the product complex of the gas-phase protolysis Ta((CH3)3CN)(N(CH3)2)3 + (CH3)3CNH2 → Ta((CH3)3CNH)((CH3)3CN)(N(CH3)2)2 + HN(CH3)2 (S = 0) was studied in PW6B95-D3(BJ)//ωB97X-D3(BJ) (remark: not checked against measurements), where its ΔH(298 K) relative to separated reactants equals -35.8 kJ/mol. Within a mean-field microkinetic model on rev-vdW-DF2 (worse than guessing on published processes), thermal ALD of Ti5Si3 on Si/Ti-terminated Ti5Si3(0001) using TiF4 and then Si2H6 (doses: 10 Pa for 2 s then 100 Pa for 10 s, with 5 s purges) (remark: this model missed its lab check; some by-products' volatility is assumed; self-limited growth, off the film's composition; the amount may depend on the film's assumed reach) is found to have a net per-cycle Si growth at 400 °C of 26 atoms/nm² and a net per-cycle Ti growth at 400 °C of 13 atoms/nm². An O atom (bonded to C, and to 3 Co of the surface) of intact adsorbed acetone on pristine cobalt (0001) substrate (adsorption density 1.19 nm⁻²) was studied in PBEsol ΔSCF on r²SCAN+rVV10 geometries (remark: not checked against measurements), where its core-level O 1s binding-energy shift (relative to O bonded to C in gaseous acetone, after adding the adsorbate-free surface's work function) equals -1.12 eV. Within r²SCAN, BAs (boron arsenide) [F-43m] (relaxed shear on the (111) plane in the [11-2] direction at a fixed hydrostatic pressure of −2 GPa, stress and strain measured from equilibrium at that pressure) is found to have a lowest vibrational frequency of a small supercell strained 35% in shear (rigid translations removed, imaginary shown as negative) of 3.92 THz. Within r²SCAN-D4/SMD//B3LYP-D4, the aqueous cleavage of the Si-Si bond of SiH(OH)-Si on an edge of a ten-atom cage cut from silicon and capped with H, as on a (100) face (a cluster model of silicon) by NH2O⁻ (3 further explicit waters, etchant at 1 mol/L, associative path) (remark: this method missed its lab check) is found to have a Δ‡G at 25 °C (greatest increase from the reactants or any preceding local minimum) of 40.6 kJ/mol and a log10 of the per-bond transition state theory rate in s⁻¹ at 25 °C in 1 M etchant of 5.7. One impact of a neutral 25 eV Kr atom on fluorinated monoclinic HfO2(-111), with 18.3 F per nm² (incident along the normal, aimed at a point 0.1 Å from the highest Hf atom, on a line that passes 0.54 Å from F 1.8 Å above the top and 0.10 Å from Hf at the top, slab at 0 K, depths below the host's highest atom, negative above it) was studied in r²SCAN molecular dynamics (remark: one trajectory, not a mean), where its potential energy gained by the system at time 1.3 fs equals -0.01 eV, its potential energy gained by the system at time 9.8 fs equals 0.13 eV, its potential energy gained by the system at time 18.4 fs equals 1.59 eV, its potential energy gained by the system at time 29.1 fs equals 6.60 eV, its potential energy gained by the system at time 41.1 fs equals 5.21 eV and its potential energy gained by the system at time 56.6 fs equals 8.49 eV. Within ωB97X-D3(BJ), gaseous CrO2(NMe2)2⁻ (doublet, anion of: bis(dimethylamido)dioxochromium) is found to have a Hirshfeld charge of the chromium atom of 0.62 e, a partial charge per O atom (Hirshfeld) of -0.47 e, a Hirshfeld group charge per coordinated dimethylamide of -0.34 e, a Hirshfeld ρ_s(Cr) of 0.93, a Hirshfeld spin population ρ_spin of each O of -0.01 and a Hirshfeld (stockholder) spin population of each dimethylamido moiety of 0.05. Within r²SCAN+rVV10 on r²SCAN geometries, (111) cleavage through a layer of interstitial F in Rh (rhodium) [Fm-3m] (F areal density 4.0 nm⁻², i.e. 1 per 4 in-plane primitive cells, uncharged cell, interlayer spacing 2.19 Å at the cut) (remark: not checked against measurements; r2SCAN probably overstates the clean faces' magnetism) is found to have a change in unrelaxed cleavage energy per F atom with respect to the pristine crystal of -3.99 eV, a critical stress σ_c for rigid cleavage, estimated at the r²SCAN peak-stress opening of 20.2 GPa and a relative shift of the maximum traction from the pure-crystal value, estimated at the opening of maximum traction in r2SCAN of -45.6 %. An F atom (bonded to Ti of the surface; one of 3 alike) of reacted SF4 (split into FS (on Ti) and 3 × F (on Ti)) on bare (100) face of TiN (adsorption density 0.86 nm⁻²) was studied in PBEsol ΔSCF on r²SCAN+rVV10 geometries (remark: not checked against measurements; other products may be lower), where its ΔE_B(F 1s) + Φ(adsorbate-free surface), relative to the average over 4 F bonded to S in gaseous SF4 equals -7.13 eV. The band of the Hf-O stretch of OH bonded to Hf and Zr (one mode per cell) at the reacting site after the step Hf-O-H* + Zr(NMe2)4 → Hf-O-Zr(NMe2)3* + HNMe2 (earlier: HfCl4 binds at O-H and loses Cl as HCl, then H2O replaces the grafted group's Cl with OH, releasing HCl (three times)) on Q³ α-cristobalite SiO2(101) surface (4.9 SiOH nm⁻²) (slab model with a cell area of 1.6 nm²) was studied in r²SCAN+rVV10 (remark: the product may have lower forms; less sure, as it couples to atoms that were held), where its participation of the named motion in the band equals 44 %. An O atom (bonded to 1 In and 3 Zn; 2.71 Å from the defect) at an O vacancy holding two H (charge 0; as two H on metals; the missing O was bonded to 1 In and 3 Zn; nearest metals Zn at 1.9 Å, Zn at 2.0 Å, In at 2.1 Å, Zn at 2.7 Å and Zn at 2.9 Å) in amorphous InZnO_x (In/Zn = 1/2) was studied in r²SCAN (remark: not checked against measurements; a learned potential made the glass; with the core hole its sign may differ), where its O 1s BE shift (initial state only) vs. mean O BE of the defect-free film equals 0.38 eV and its defect-induced initial-state shift in the O 1s binding energy of the same atom equals 0.30 eV. Within transition-state theory on RPBE//r²SCAN+rVV10, the etch step (*Ge)SiHCl2 → *GeH + SiCl2(g) (SiCl2 leaving) on hydrogen-terminated germanium (111) with one Ge-H bond per top-layer atom (lateral cell size: 1.25 nm²) (remark: r2SCAN+rVV10 missed its lab check on barriers) is found to have a log10 of the barrier-crossing rate constant in s⁻¹ at 25 °C of -18.3, a log10 of the barrier-crossing rate constant in s⁻¹ at 250 °C of -4.8 and a log10 of the barrier-crossing rate constant in s⁻¹ at 600 °C of 2.4.